Q: What does r2SCAN-L give for S2Se3TeZr3 in P3m1, trigonal?
A: The DOS near E_F (about ±0.2 eV) is 0.213 states/eV per atom.

Q: What does rVV10 give for vulcanite copper monotelluride in Pmmn, orthorhombic (+1.5% biaxial strain in the (001) plane) (remark: doubtful)?
A: The DOS near E_F (about ±0.2 eV) is 0.436 states/eV per atom and the average Fermi velocity is 6.116 10⁵ m/s.

Task: estimate the r²SCAN result for CaYIrRh3 in R3m (+3.6% shear strain between [0001] and [1-100]).
Answer: DOS near E_F (about ±0.2 eV) 0.779 states/eV per atom, strain-induced change in total energy 4.012 meV per atom and shearing stress (τ) 1.961 GPa

Q: What does r²SCAN give for MoNbV6 in Amm2, orthorhombic?
A: The DOS near E_F (about ±0.2 eV) is 1.482 states/eV per atom.

Q: What does LDA (VWN) give for Lu2SbTe in R3m?
A: The DOS near E_F (about ±0.2 eV) is 0.588 states/eV per atom and the average Fermi velocity is 3.595 10⁵ m/s.

Task: estimate the mBEEF result for LaSiZr in P4/nmm, tetragonal.
Answer: DOS near E_F (about ±0.2 eV) 1.188 states/eV per atom

Q: What does HSE give for ZrTiC2 in P4/mmm?
A: The DOS near E_F (about ±0.2 eV) is 0.095 states/eV per atom.

Task: estimate the AM05 result for MoNbSiTi in P4mm, tetragonal.
Answer: DOS near E_F (about ±0.2 eV) 0.774 states/eV per atom and average Fermi velocity 3.305 10⁵ m/s